Computed values

[r²SCAN0] MgZnO2 [R-3m] (remark: doubtful: it includes the strain energy of another functional's geometry): energy relative to the P4/mmm structure = 0.68 meV/atom
[WC] intermetallic TaPt [R-3m, no. 166] (remark: doubtful: it includes the strain energy of another functional's geometry): energy relative to the P4/mmm structure = 301.9 meV/atom
[HISS] intermetallic Ta3Ru [Fm-3m, no. 225] (remark: doubtful: it includes the strain energy of another functional's geometry): energy relative to the P4/mmm structure = 156.3 meV/atom
[PET-OMat-S (machine-learned potential)] L12 NiAu3: energy relative to the P4/mmm structure = 41.53 meV/atom
[RPA@r²SCAN] intermetallic RhPt [Pmmn, no. 59]: energy relative to the P4/mmm structure = -2.01 meV/atom
[HSE06] scandium hafnium nitride ScHfN2 [P63/mmc, no. 194] (remark: doubtful: it includes the strain energy of another functional's geometry): energy relative to the P4/mmm structure = 87.86 meV/atom